Compound  Symmetry  Functional  Result
cubic Rb2KYF6  -  DFT-PBEsol  calculated E_g^dir 6.137 eV
CaYAu2Sn2  P-3m1  hybrid DFT (HSE06)  E_form -0.78 eV atom⁻¹